Within DFT (PBEsol), a perovskite YRuO3(1 0 0) slab (5.8 Å thick film) is found to have a net spin moment of 0.00 μ_B/atom.